According to HSE, In interstitial near the amorphous HfO₂/amorphous InGaZn₄O₇ interface (2.7 Å into the amorphous HfO2 from interface 1, bonded to 5 O at charge +3, bonded to 2 Hf + 3 O at charge +1) (remark: one site in one model; one charge is only metastable; not converged with the cell's size; this method missed its lab check; includes rebonding) has a vertical CTL (+1 → +2) referenced to the VBM of a-InGaZn₄O₇ of 1.34 eV, a lattice relaxation energy following the vertical +1 → +2 transition of 1.27 eV and a configuration coordinate displacement ΔQ for the +2/+1 transition of 5.3 amu^½ Å.